DFT results

rhombohedral Co4GeSi3 (R3) by DFT (LDA) (remark: without LO-TO splitting) → highest zone-center phonon 434 cm⁻¹
rutile GeO2 (P42/mnm), uniaxial strain ε = +2% along [001] by DFT-PBE (remark: without LO-TO splitting) → highest zone-center phonon 778 cm⁻¹; vs experimental value: unstrained GeO2 (rutile, P42/mnm): highest zone-centre phonon = 870 cm⁻¹ (B2g Raman)